DFT results

Formula, Case, Theory, Result
AlN, "Re_Al, charge -1, spin 5/2, about C3v symmetry, nucleus: Al with 4 N at 1.85 to 1.90 Å, 3.22 Å from the atom with the most spin, mean of 3 alike", HSE06, quadrupole coupling eQVzz/h of ²⁷Al -2.46 MHz; field-gradient asymmetry η 0.68; net spin on the atom (in its Voronoi cell) 0.018 electrons; net s spin on the atom (in its PAW sphere) 0.003 electrons; net p spin on the atom (in its PAW sphere) 0.004 electrons; net d spin on the atom (in its PAW sphere) 0.004 electrons
alpha-Al2O3, "Pt_i, charge +1, spin 1/2, about C1 symmetry, nucleus: Al with 6 O at 1.84 to 2.01 Å, 4.0 Å from the atom with the most spin", PBEsol on HSE06 geometries, quadrupole coupling eQVzz/h of ²⁷Al 2.29 MHz; net spin on the atom (in its Voronoi cell) 0.007 electrons